{"formula": "rhombohedral Hf2CN", "sg": "R-3m, no. 166", "xc": "r2SCAN", "net spin moment [μB per atom]": 0.00}
{"formula": "cubic MoAl12", "sg": "Im-3, no. 204", "xc": "PBEsol", "ΔH_f [eV/atom]": -0.11}
{"formula": "rhombohedral CdInPSe", "sg": "R3m, no. 160", "xc": "r2SCAN", "lattice contribution to the thermal conductivity along a at 300 K (Boltzmann transport, r2SCAN functional) [W/mK]": 11.08, "r2SCAN lattice thermal conductivity κ_L in the b direction at 300 K from the phonon Boltzmann equation [W/mK]": 11.08, "c-axis lattice thermal conductivity at 300 K from the Boltzmann transport equation with r2SCAN [W/mK]": 9.82, "phonon MFP at 50% of cumulative κ_L at 300 K from the Boltzmann transport equation with r2SCAN [nm]": 167.9, "isotopically pure average lattice thermal conductivity at 300 K (r2SCAN, BTE) [W/mK]": 10.84, "4-phonon to total scattering rate ratio for heat-carrying modes (phonon BTE, r2SCAN, 300 K) [%]": 19.4}
{"formula": "orthorhombic VW", "sg": "Cmmm, no. 65", "xc": "r2SCAN", "density ρ [g cm⁻³]": 13.36, "formation energy with respect to competing phases [meV/atom]": 14, "energy of cohesion [eV/atom]": 6.39, "DOS at E_F [per eV per atom]": 0.94}